Simulation summary

Compound & System & Method & Remark & Result \\
\hline
clean W(110) surface & C atom (in C12H30MoN4; bonded to 3 H and C; one of 6 alike) of reacted Mo(NtBu)2(NMe2)2 (split into C10H24MoN3 (on W) and C2H6N (on W)), surface concentration Γ = 0.67 nm⁻² & r²SCAN+rVV10 & other products may be lower & shortest C–H bond 1.09 Å; largest bond length d(C–H) 1.11 Å; d_C-C 1.53 Å; Δz above the uppermost heavy atom of the adsorbate-free surface 3.1 Å \\
hydroxylated wurtzite ZnO(0001), with 5.6 bridging OH per nm² & C atom (in C2H5; bonded to 2 H and C, and to Zn of the surface) of reacted AlEt3 (split into C4H10Al (on O) and C2H5 (on Zn)), coverage 0.92 per nm² & r²SCAN+rVV10 & the slab has an unscreened polarization field; other products may be lower & shortest C–H bond 1.09 Å; largest bond length d(C–H) 1.10 Å; d_C-C 1.53 Å; C–Zn(surf) bond length 2.00 Å; Δz above the uppermost heavy atom of the adsorbate-free surface 0.9 Å \\